Sr2Ta2O7(010) on top of SrTiO3(110) by r2SCAN+rVV10 with HSE06 band edges -> VBM of the film relative to the substrate -0.75 eV, CBM of the film relative to the substrate 0.27 eV
Ir(111)/monoclinic tungsten trioxide-type WO3(−101) interface by r2SCAN+rVV10 with HSE06 band edges -> n-type Schottky barrier 0.10 eV
largely disordered Sc3W/amorphous Al2O3 interface, interfacial oxygen 4.5 nm⁻² by r2SCAN with HSE06 band edges (remark: a learned potential made the glass; doubtful) -> p-type Schottky barrier 5.352 eV
AlGaN (Al fraction 0.4375)/In0.1875Al0.375Ga0.4375N grown on GaN(0001) by HSE06 + spin-orbit coupling (remark: this method failed a lab check: barrier for holes) -> VBM of the first layer relative to the second layer -0.218 eV